| Crystal | Space group | System | experimental value | Method | Calculated band gap [eV] |
|---|---|---|---|---|---|
| AgCaGaSb2 | P3m1, trigonal | ε_biax = -2% in the (0001) plane | - | PW91 | 0.00 |
| SnGeN2 | Ima2 | -2.25% biaxial strain in the (001) plane | - | vdW-DF-C09 | 0.46 |
| W3SnS7Se | P3m1 | - | - | GLLB-SC | 0.32 |
| TeZn | - | +1.6% [001] uniaxial strain, lateral dimensions fixed | unstrained TeZn (cubic, F-43m): band gap 2.26 eV (300 K) | PBE0 | 2.39 |